TASK run on O interstitial near the m-HfO2(001)/a-SiO2 interface, depth 5.2 Å in amorphous SiO2 measured from interface 2, bonds to 1 O and 2 Si in the +1 charge state and to 2 Si in the -2 state (remark: one site in one model; a metastable level in HSE06; the same calculation in HSE06 missed its lab check) finished: Et − EV (0/-1, m-HfO2) = 1.82 eV